Crystal & Case & Theory & Remark & Result \\
\hline
oxygen vacancy (V_O) close to the interface of ZnO(11-20) with amorphous Al2O3 & 5.3 Å into the amorphous Al2O3 from interface 1, total charge +2, reaction: H in the O vacancy + H on a nearby anion → the vacancy + H2 & HISS + transition-state theory with a kT/h prefactor & one path at one site in one model; not checked against measurements & log10 of the zero-point-corrected reverse rate per second (at 125 °C) 0.3; log10 of the zero-point-corrected reverse rate per second (at 400 °C) 5.7 \\
interstitial Si near the interface of SiO2 on Si3N4 & 2.3 Å into the amorphous Si3N4 from interface 1, bonded to 2 N at charge +2, bonded to 1 N + 3 Si at charge -2, Fermi level at the VBM of amorphous Si3N4, against Si & HISS & one site in one model; its rebonding leaves an atom further out short of a bond; not converged with the cell's size; not checked against measurements & formation energy (charge +2) -1.61 eV \\